Simulation summary

Crystal; Space group; System; Theory; Remark; Result
LiMgCdAlTe4; I-4; -; HSE06+D3; -; volume 30.1 Å³ per atom
Na26GaNb7O32; P1; -; DFT-HSE06; -; theoretical least direct gap 4.61 eV
Heusler Pd2HfAl; -; (110) slab; DFT-r2SCAN; -; work function 4.15 eV
Hf3Cd2N2; R-3m; -; DFT-r2SCAN; -; energy of formation -1.09 eV per atom
MgV2O6·2H2O; C2/m; -; DFT-HSE06; -; theoretical band gap 4.38 eV
Zr5CTe3; P6_3/mcm; no spin; DFT-r2SCAN; -; volume 20.2 Å³ per atom
ScGeO; P4/nmm; (101) slab; DFT-r2SCAN; on (101), N next to Sc, H to O; "barrier to splitting adsorbed NH3 in r2SCAN 1.22 eV; barrier to splitting gaseous NH3 in r2SCAN 0.26 eV; transition-state energy for splitting NH3 in r2SCAN 0.26 eV"
OsSiTe; P2_1/c; -; r2SCAN+rVV10; -; energy of formation -0.06 eV per atom
RhVO4; P2_1; (001) slab; r2SCAN+U; -; "adsorption energy of H2O on a metal or metalloid ion -1.77 eV; adsorption energy of NH3 on a metal or metalloid ion -2.35 eV; adsorption energy of H2O on a metal or metalloid ion less that of NH3 0.58 eV"
Ti7V2Os8Si2; I4/mmm; -; DFT-r2SCAN; -; theoretical band gap 0.00 eV
Na5In2Ga3O10; P-1; (1-20) slab; r2SCAN+rVV10; -; surface energy 0.88 J/m²
Hf2TaNbC4; P2/m; (111) slab; DFT-r2SCAN; -; work function 3.37 eV
Co2Th3N5; Immm; -; DFT-HSE06; -; theoretical band gap 0.00 eV
NaGaSe2; I4/mcm; -; DFT-HSE06; -; "theoretical least direct gap 2.77 eV; theoretical band gap with spin-orbit coupling 2.58 eV"
AgCd26Se26At; Cm; -; HSEsol; -; "density 5.76 g/cm³; energy above competing phases 16 meV/atom"
Mg14Rh6IrCu21; P-1; -; RPBE; +2.26 eV and +2.14 eV on other faces; adsorption energy of C by RPBE 2.64 eV
RuSi31; I-43m; -; DFT-r2SCAN; -; energy of formation 0.03 eV per atom
AlZr3Si2S3; Pmmn; -; DFT-r2SCAN; -; "shear modulus 89 GPa; Young's modulus 218 GPa"
Zr2W7Cu3; P4/mmm; -; DFT-r2SCAN; -; energy of formation 0.01 eV per atom
YBe2; P6/mmm; -; DFT-r2SCAN; -; energy of formation 0.04 eV per atom
La47Ni15ZnC; Cm; -; DFT-r2SCAN; -; "density 6.46 g/cm³; energy above competing phases 20 meV/atom; cohesive energy 4.28 eV/atom; states at Fermi level 0.99 per eV per atom"
CaBeAlPN4; P31; (0001) surface; DFT-r2SCAN; may be polar; surface energy 2.47 J/m²
NaGaSiO4; R3; (21-31) slab; DFT-r2SCAN; -; surface energy 1.29 J/m²
Be4Se3S; P-43m; As on Se's site; r2SCAN, against HSE06's band edges; -; "defect's acceptor level, above the valence-band top 1.39 eV; defect's deepest level, from the nearer band edge 1.39 eV; peak energy of the acceptor's emission 1.67 eV; defect's classical barrier to capture 1.73 eV"